Simulation summary

formula  case  functional  substitutional energy [eV]
SbGaSe$_{2}$Te  Br-for-Se substitution (2-fold site) in a sheet, 1 in 8  DFT-r2SCAN  0.19